DFT results

- Au$_{2}$AlGaGe$_{2}$Se$_{8}$ in C2, #5: r2SCAN+D3(BJ) (remark: doubtful: it includes the strain energy of another functional's geometry) mixing enthalpy with respect to I$\bar{4}$ AuGaGeSe$_{4}$ and I$\bar{4}$ AuAlGeSe$_{4}$ 0.173 meV/atom